As4 Ca3 Si2 (#14)
functional: r2SCAN shifted to the HSE06 gap
RI at 589 nm (along b): 3.52
index of refraction at 3° to the a-axis for a wavelength of 589 nm: 3.60
refractive index at 589 nm for light polarized nearly perpendicular to the ab plane: 3.86

Cl1 Fe1 Li1 O4 W1 (#11)
functional: r2SCAN+U shifted to the HSE06 gap
RI at 589 nm (along b): 1.90
index of refraction at 24° to the a-axis for a wavelength of 589 nm: 1.92
n at 589 nm along the indicatrix axis 26° from the crystallographic c axis: 1.95

Br6 Rb1 Sb1 Zn1 (#149)
functional: r2SCAN+rVV10 shifted to the HSE06 gap
refractive index perpendicular to the c axis at 589 nm: 2.16
n (E ∥ c, λ = 589 nm): 2.08

I3 O13 Tl1 V2 (#46)
functional: r2SCAN shifted to the HSE06 gap
a-axis refractive index at 589 nm: 2.61
RI at 589 nm (along b): 2.24
n (E ∥ c, λ = 589 nm): 2.23

As1 Au1 Sn1 Te3 (#11)
functional: r2SCAN+rVV10 shifted to the HSE06 gap
RI at 589 nm (along b): 4.63
index of refraction at 589 nm approximately perpendicular to the bc-plane: 4.03
n at 589 nm along the indicatrix axis 4° from the crystallographic c axis: 4.99

B2 Ba2 Fe1 O6 (#2)
functional: r2SCAN+U shifted to the HSE06 gap
refractive index at 589 nm for light polarized nearly perpendicular to the ab plane: 1.80
refractive index at 589 nm for light polarized at 51° to b: 1.89
index of refraction at 22° to the a-axis for a wavelength of 589 nm: 1.89

O9 Pb3 Ti2 Zr1 (#25)
functional: r2SCAN shifted to the HSE06 gap
a-axis refractive index at 589 nm: 2.40
RI at 589 nm (along b): 2.42
n (E ∥ c, λ = 589 nm): 2.41

CsNaRhCl6 (P312)
functional: r2SCAN+rVV10 shifted to the HSE06 gap
refractive index perpendicular to the c axis at 589 nm: 1.80
n (E ∥ c, λ = 589 nm): 2.04